compound	space group	system	theory	remark	E<sub>surf</sub> [J m-2]
K<sub>2</sub>Se<sub>3</sub> (110)	Cmc2<sub>1</sub>	thickness t = 12.0 Å	LDA	-	0.3
ordered Ga<sub>0.2</sub>Al<sub>0.8</sub>P (11-20)	R3m	thickness t = 3.9 Å	r2SCAN	doubtful: it includes the strain energy of another functional's geometry	0.8